Calculated properties

Within HSE06, AgCdSb [F-43m] (after r2SCAN structural relaxation) (remark: without dispersion, so weakly bound layers or chains may lie too far apart) is found to have a ρ₀λ product (constant mean free path approximation) of 19.2 ×10⁻¹⁶ Ω m².
Within r²SCAN, YCu [Pm-3m] (r2SCAN structure) is found to have a ρ₀λ product (constant mean free path approximation) of 11.3 ×10⁻¹⁶ Ω m².
Hf2Al [I4/mcm] (after r2SCAN structural relaxation) was studied in r²SCAN, where its resistivity–mean free path product for transport along a, constant-λ approximation equals 18.2 ×10⁻¹⁶ Ω m², its c-axis ρ₀λ figure of merit in the constant-mean-free-path approximation equals 8.85 ×10⁻¹⁶ Ω m² and its ρλ product (constant mean free path, from the direction-averaged conductivity) equals 13.5 ×10⁻¹⁶ Ω m².
HfOsP [P-62m] (after r2SCAN structural relaxation) was studied in PBEsol, where its resistivity–mean free path product for transport along a, constant-λ approximation equals 31.6 ×10⁻¹⁶ Ω m², its c-axis ρ₀λ figure of merit in the constant-mean-free-path approximation equals 7.80 ×10⁻¹⁶ Ω m² and its ρλ product (constant mean free path, from the direction-averaged conductivity) equals 15.7 ×10⁻¹⁶ Ω m².